a shorted capacitor of polar (Pca21) Hf0.5Zr0.5O2 (001) between Mo(110) electrodes, 8 cation planes thick, ordered alloy, bcc Mo strained to fit the film, abrupt single-domain model, polarization counted from cubic fluorite, with 1/2 O removed for each outermost cation at its top interface, polarized toward the top interface, planes counted from the interface that the polarization points away from by r2SCAN+rVV10 (remark: not checked against measurements) => mean cation Bader charge q_Bader in cation plane 7 2.65 e, mean cation Bader charge q_Bader in cation plane 8 2.05 e
indium phosphide (InP), As replacing In, charge state +2, free-carrier scattering neglected, defect concentration 1 × 10²⁰ cm⁻³ by HSE06 (partly with r2SCAN force constants) + T-matrix and Boltzmann transport (remark: the same calculation in r2SCAN missed its lab check on dopants that give free carriers; the defect's scattering is probably a little low) => lattice contribution to thermal conductivity at 300 K including boundary scattering with Lb = 20 nm 3.82 W/(m·K), lattice contribution to thermal conductivity at 300 K including boundary scattering with Lb = 100 nm 8.67 W/(m·K), lattice contribution to thermal conductivity at 300 K including boundary scattering with Lb = 1000 nm 19.9 W/(m·K)
gas-phase reaction Ru(EtCp)(dmpd) + NH3 → Ru(dmpd)(NH2) + EtCpH, dmpd: 2,4-dimethylpentadienyl by transition-state theory on ωB97M(2)//PBE0-D3(BJ) (remark: not checked against measurements; the saddle lies below the separated products; the barrier from the reactants' complex may be much higher) => log10 of the effective first-order rate constant in s⁻¹ for 100 Pa of coreactant at 200 °C -20.7, log10 of the effective first-order rate constant in s⁻¹ for 100 Pa of coreactant at 300 °C -16.1, log10 of the effective first-order rate constant in s⁻¹ for 100 Pa of coreactant at 400 °C -13.4
a-InGaZnO4 (6.9 OH/nm²), Ga atom (bonded to 3 C, and to O of the surface) of intact adsorbed GaMe3, θ = 0.86 nm⁻² by PBEsol ΔSCF on r2SCAN+rVV10 geometries (remark: not checked against measurements; one small patch, and a learned potential made the glass; the surface is metastable, as it has a lower form; at best metastable, as a reacted form is lower) => XPS shift ΔEB of Ga 2p3/2 relative to Ga with 3 C neighbours in trimethylgallium vapour -2.15 eV
gas-phase dissociative ionization e⁻ + NiH(dmap) → NiH⁺ + dmap + 2 e⁻, dmap: 1-dimethylamino-2-propoxo by ωB97M-V//ωB97X-D3(BJ) (remark: not checked against measurements) => thermochemical threshold Eth(0 K) 12.20 eV
CSi in P63mc, single Shockley stacking fault (1SSF) (3,1) on the (0001) plane, polytype 4H, Zhdanov indices towards the silicon face, 2% equibiaxial in-plane tension (strain), supercell with a fault every 50 Å by r2SCAN (remark: not checked against measurements; a shift away from the gap comes only from the repetition) => calculated bandgap narrowing 0.250 eV, ΔEv relative to the perfect crystal -0.007 eV, CBM shift relative to the perfect crystal -0.256 eV
Ir(111) with 3.9 F per nm² on its terrace, etch step *IrF5 + *F → IrF6(g) (the Ir is an adatom, and takes F from the terrace), 1.02 nm² cell by r2SCAN+rVV10 (remark: not checked against measurements; the open-shell product is less sure) => reaction energy to the separated products 3.19 eV, product desorption energy from the most stable adsorption geometry found 2.80 eV
TiN (100), bare, reaction MoCl5 → MoCl5* (between the inhibitors) at a full inhibitor layer of methanethiol (bound by MeSH → CH3S* + ½ H2; 6.2 per nm²), less one molecule per cell,, simulation cell cross-section 1.78 nm² by rev-vdW-DF2//r2SCAN+rVV10 (remark: not checked against measurements; its electronic state is in doubt; the adsorbed precursor is ionized, so this holds only at about one per cell; the top may be a constrained point on the way into the layer) => activation energy from the adsorbed state 0.15 eV
SiF2I2 adsorbed on Co/Si-terminated CoSi(100) by r2SCAN+rVV10//rev-vdW-DF2 (remark: the same calculation in rev-vdW-DF2 missed its lab check on binding energies; the slab's lower magnetic state isn't used) => harmonic-oscillator adsorption free energy at 10 Pa, 200 °C -0.07 eV, harmonic-oscillator adsorption free energy at 10 Pa, 300 °C 0.19 eV, harmonic-oscillator adsorption free energy at 10 Pa, 400 °C 0.45 eV
β-Ga2O3 in C2/m, interstitial As by HSE06 (remark: a lower state may be missing; the host's gap may be too narrow; this method missed its lab check) => (3+/+) CTL above the VBM 2.90 eV, (3+/+) CTL below the CBM 1.32 eV, (+/−) CTL above the VBM 3.44 eV, (+/−) CTL below the CBM 0.78 eV
gas-phase reaction GeI → Ge + I by PBE0-D3(BJ) (remark: spin-orbit coupling is treated only roughly) => reaction enthalpy for bond cleavage at 298 K 278.4 kJ mol⁻¹, entropy change of the reaction at 298 K and 1 bar 84 J/(mol K)
polar orthorhombic Pca2₁ HfO2 with La on an Hf site paired with a vacant O site at the 180° domain wall on (110), with the tetragonal pattern reversed and the polar layers in register, charge +1, defect at (0, 0, 0) and (0.25, -0.25, 0.25) of the non-polar parent's cell, 3-fold O site, one defect per 73 Å² of wall by r2SCAN+rVV10 => shortest bond length of La at its most favourable position at the domain wall 2.19 Å, q_Bader(La) at the most stable domain-wall site 2.12 e, distance from La to its nearest bonded neighbor in the preferred domain 2.18 Å, QB(La), lower-energy domain 2.11 e
PdAl in P213, r2SCAN structure by PBEsol + Boltzmann transport with a constant mean free path (remark: the same calculation in r2SCAN missed its lab check) => ordinary Hall coefficient for ωcτ ≪ 1 at 295 K (RH < 0 for electrons) 7.51 ×10⁻¹⁰ m³/C
gas-phase dissociative electron attachment e⁻ + InH2(OSiMe3) → InH2 + OSiMe3⁻ by B2GP-PLYP-D3(BJ)//ωB97X-D3(BJ) (remark: not checked against measurements) => thermochemical threshold Eth(0 K) 1.29 eV
atomic Si on the Ru(10-10) surface, 1.4 Si atoms/nm², most stable site by BEEF-vdW on rescaled rev-vdW-DF2 geometries (remark: the same calculation in rev-vdW-DF2 missed its lab check on pure metals) => adsorption energy (Si taken from solid Si, negative if exothermic) -1.37 eV
gaseous TiCl4(NCMe), name: (acetonitrile)tetrachlorotitanium by ωB97M-V//ωB97X-D3(BJ) => proportion of Cl 3p character in the vertically ionised molecular orbital 98 %, root-mean-square radius of the orbital emptied on vertical ionisation 2.1 Å
amorphous SiO2 with 4.1 OH per nm², reaction O-H* + Ru(chd)(CO)3 → O-Ru(CO)3(chd·H)* (Ru(chd)(CO)3 = tricarbonyl(1,3-cyclohexadiene)ruthenium) at a full inhibitor layer of (dimethylamino)trimethylsilane (bound by SiMe3(NMe2) + H* → SiC3H9* + C2H7N; 2.8 per nm²), 1.45 nm² cell, gas at 10 Pa by transition-state theory on optB88-vdW//r2SCAN+rVV10 (remark: not checked against measurements; from a constrained structure, not a true saddle; one patch of a glass that a learned potential made; the final products' energy is unknown; the slab has a lower form; with estimated vibrations) => log10 of the net rate per site in s⁻¹ at 150 °C, for this reaction in the absence of competing ones -49.1, log10 of the net rate per site in s⁻¹ at 250 °C, for this reaction in the absence of competing ones -40.1, log10 of the net rate per site in s⁻¹ at 350 °C, for this reaction in the absence of competing ones -33.9
a-HfO2 (6.7 OH/nm²), reaction Ru(tmm)(CO)3 → Ru(tmm)(CO)2* + CO (Ru(tmm)(CO)3 = tricarbonyl(trimethylenemethane)ruthenium) at a full inhibitor layer of butanethiol (bound by BuSH + OH* → C4H9S* + H2O; 3.3 per nm²), 1.19 nm² periodic slab, gas held at 10 Pa by transition-state theory on ωB97M-V//r2SCAN+rVV10 (remark: not checked against measurements; a structure isn't fully relaxed; from a constrained structure, not a true saddle; one patch of a glass that a learned potential made; the final products' energy is unknown; with estimated vibrations) => log10 of the net rate per site in s⁻¹ at 150 °C, for this reaction in the absence of competing ones -36.8, log10 of the net rate per site in s⁻¹ at 250 °C, for this reaction in the absence of competing ones -29.9, log10 of the net rate per site in s⁻¹ at 350 °C, for this reaction in the absence of competing ones -25.1
ligand-exchange pathway from WOF4 + Zn(C2H5)2 to WO(C2H5)F3 + Zn(C2H5)F in the gas phase by PW6B95-D3(BJ)//ωB97X-D3(BJ) (ωB97X-V for some structures) (remark: not checked against measurements) => enthalpy of the singlet transition state relative to the separated reactants at 298 K 7.5 kJ mol⁻¹
shorted FeCAP made of (001)-oriented Pca21 Hf0.5Zr0.5O2 and W(110) electrodes, 8 cation planes thick, ordered alloy, bcc W strained to fit the film, abrupt single-domain model, polarization counted from cubic fluorite, with 1/2 O removed and 1/2 F added for each outermost cation at its top interface, polarized toward the top interface, planes counted from the interface that the polarization points away from by r2SCAN+rVV10 (remark: not checked against measurements) => mean cation Bader charge q_Bader in cation plane 7 2.66 e, mean cation Bader charge q_Bader in cation plane 8 2.23 e
the gas-phase dissociative ionization e⁻ + ZrH2F → ZrHF + H⁺ + 2 e⁻ by B2GP-PLYP-D3(BJ)//ωB97X-D3(BJ) (remark: not checked against measurements) => thermochemical threshold Eth(0 K) 16.69 eV
gas-phase dissociation ScH(OMe)2⁺ → Sc(OMe)2 + H⁺ by ωB97M-V//ωB97X-D3(BJ) (remark: not checked against measurements) => dissociation energy at 0 K 7.87 eV
reaction Si(CH3)(OC(CH3)(CHC(CH3)(O)))* → acac* + SiCH3* on Cu(111), acac: acetylacetonate by optB88-vdW//rev-vdW-DF2 (remark: the same calculation in rev-vdW-DF2 missed its lab check) => activation barrier relative to the adsorbed reactant 0.76 eV
the reaction HCOOH* → HCO* + OH* on Mo(110) precovered with 7.1 F per nm², 1.12 nm² cell by harmonic transition-state theory on r2SCAN+rVV10//rev-vdW-DF2 (remark: the same calculation in rev-vdW-DF2 missed its lab check on clean surfaces' barriers; the layer rearranges into a higher form than its reference, and a lower one may exist; the barrier may be too high, as the path starts above the reactants' lowest state) => log10 of the rate constant of the forward reaction in s⁻¹ at 200 °C 7.2, log10 of the rate constant of the forward reaction in s⁻¹ at 300 °C 8.3, log10 of the rate constant of the forward reaction in s⁻¹ at 400 °C 9.1, log10 of the site-normalized backward rate constant in s⁻¹ at unit coverages, 300 °C -3.0